First-principles data

r2SCAN with HSE06 band edges gives In on Mg's site in MgAl2O4 spinel (space group Fd-3m) (in the growth that favours it most, with chemical potentials relative to the elements of 0 eV for In and -3.15 eV for Mg) (remark: not checked against measurements) a formation energy (charge +1, Fermi level at VBM) of -3.27 eV, a formation energy (charge 0, Fermi level at VBM) of 2.61 eV, a formation energy (charge -1, Fermi level at VBM) of 9.14 eV and a ΔHf (EF = E_VBM + Eg/2) of 0.33 eV.
r2SCAN with HSE06 band edges gives a Ni-on-Sn substitution (NiSn) in rutile SnO2 (at the chemical-potential limit giving the lowest formation energy, Δμ(Ni) = -1.31 eV, Δμ(Sn) = -3.41 eV (elemental references)) (remark: not checked against measurements) a formation energy (charge +2, Fermi level at VBM) of 1.77 eV, a formation energy (charge 0, Fermi level at VBM) of 2.17 eV, a formation energy (charge -1, Fermi level at VBM) of 4.18 eV, a formation energy (charge -2, Fermi level at VBM) of 6.75 eV and a ΔHf (EF = E_VBM + Eg/2) of 2.17 eV.
r2SCAN with HSE06 band edges predicts that a Nb-on-Zr substitution (NbZr) in ZrO2 (space group P42/nmc) (at the chemical-potential limit giving the lowest formation energy, Δμ(Nb) = -0.85 eV, Δμ(Zr) = -3.63 eV (elemental references)) (remark: not checked against measurements) has a formation energy (charge +1, Fermi level at VBM) of -3.68 eV, a formation energy (charge 0, Fermi level at VBM) of 0.56 eV, a formation energy (charge -1, Fermi level at VBM) of 5.21 eV and a ΔHf (EF = E_VBM + Eg/2) of -0.83 eV.
r2SCAN with HSE06 band edges gives a P interstitial (P_i) in YAG (Y3Al5O12) (dopant-favourable growth limit, μ_P − μ_P(elemental) = 0 eV) (remark: a lower state may be missing; the guest may have taken a host atom's site; not checked against measurements) a formation energy (charge -3, Fermi level at VBM) of 22.76 eV.